DFT results

Task: estimate the r2SCAN meta-GGA result for Ag2PdPt3S8 (P2/m).
Answer: energy above hull 19 meV/atom, cohesive energy 3.97 eV/atom, density 7.11 g/cm³ and formation energy with spin-orbit coupling -0.362 eV/atom

Q: What does r2SCAN meta-GGA give for Cu9 La3 Zn2 (Immm, no. 71)?
A: The mean Bader basin volume (La) is 21.2 Å³, the mean Bader basin volume (Cu) is 16.3 Å³ and the mean Bader basin volume (Zn) is 15.3 Å³.

Task: estimate the r2SCAN meta-GGA result for Ag6 Al1 Zn1 (P-6m2, no. 187).
Answer: electrons per atom (filled shells, Ag 4d) 9.8, band centre from the Fermi level (filled shells, Ag 4d) -5.19 eV, electrons per atom (filled shells, Zn 3d) 10, band centre from the Fermi level (filled shells, Zn 3d) -7.79 eV, electrons per atom (filled shells, Al 3p) 2.8 and band centre from the Fermi level (filled shells, Al 3p) -3.37 eV

Q: What does r2SCAN meta-GGA give for Ca2LaAu2 (P4/mbm)?
A: The field gradient Vzz (Ca) is 1.84 ×10²¹ V/m², the field gradient's asymmetry (Ca) is 0.59, the quadrupole coupling size (Ca) is 1.81 MHz, the highest NQR line (Ca) is 0.374 MHz, the field gradient Vzz (La) is 5.31 ×10²¹ V/m² and the field gradient's asymmetry (La) is 0.00.

Task: estimate the r2SCAN+rVV10 result for Cu1 Hg1 K1 S2 (P2/c, no. 13).
Answer: energy above hull 49 meV/atom, cohesive energy 3.01 eV/atom, density 5.02 g/cm³ and formation energy with spin-orbit coupling -0.622 eV/atom

Q: What does r2SCAN meta-GGA give for Ag4 Sr1 (I4/mmm, no. 139) (remark: metallic, and in good metals electrons carry most of the heat)?
A: The electronic thermal conductivity by Wiedemann Franz at 300 K (PBEsol) is 61 W/(m K), the bulk over shear modulus is 4.70, the longitudinal sound speed is 3.15 km/s, the transverse sound speed is 1.28 km/s, the mean sound speed is 1.45 km/s, the Debye temperature is 152 K and the minimum lattice thermal conductivity is 0.39 W/(m K).

Task: estimate the r2SCAN meta-GGA result for the 121Sb Mössbauer resonance in F13 In1 Sb4 (I-4, no. 82).
Answer: isomer shift against InSb (Sb) -6.79 mm/s, quadrupole coupling (Sb) 16.22 mm/s, field gradient Vzz (Sb) -37.0 ×10²¹ V/m² and field gradient's asymmetry (Sb) 0.12

Q: What does r2SCAN+rVV10 give for C7H10B2O5 (P-1, no. 2)?
A: The energy above hull is 207 meV/atom, the cohesive energy is 5.03 eV/atom and the density is 1.50 g/cm³.

Task: estimate the r2SCAN meta-GGA result for Ba1 O8 Te1 Ti2 (C2/m, no. 12).
Answer: electrons per atom (filled shells, Ba 5p) 6.0, band centre from the valence band top (filled shells, Ba 5p) -10.06 eV, electrons per atom (filled shells, Ti 3d) 2.1, band centre from the valence band top (filled shells, Ti 3d) -2.11 eV, electrons per atom (filled shells, Te 5s) 0.6 and band centre from the valence band top (filled shells, Te 5s) -9.11 eV

Q: What does r2SCAN meta-GGA give for Al2 Ga7 Zn2 (C2/m, no. 12)?
A: The plasma frequency is 7.30 eV, the rms Fermi velocity is 10.6 ×10⁵ m/s, the resistivity times mean free path is 10.4 ×10⁻¹⁶ Ω m², the lowest plasma frequency is 6.31 eV, the highest plasma frequency is 8.50 eV and the resistivity times mean free path along best axis is 7.99 ×10⁻¹⁶ Ω m².

Task: estimate the r2SCAN+U result for Cr3 Ni1 O6 (R3, no. 146).
Answer: mean Bader charge (Ni) 1.35 e, mean Bader charge (Cr) 1.94 e and mean Bader charge (O) -1.19 e

Q: What does r2SCAN meta-GGA give for Li1 Ru3 Y4 (P4/mmm, no. 123)?
A: The electrons per atom (filled shells, Y 4d) is 2.1, the band centre from the Fermi level (filled shells, Y 4d) is -1.74 eV, the electrons per atom (filled shells, Ru 4d) is 7.5 and the band centre from the Fermi level (filled shells, Ru 4d) is -1.57 eV.